GAM run on Cr2TaNbC4 (R3m, #160), ordered, space group R3m, 30% unlike pairs (remark: doubtful: it includes the strain energy of another functional's geometry) finished: relative energy vs. the R-3m ordering with 40% heteroatomic pairs = 4.199 meV/atom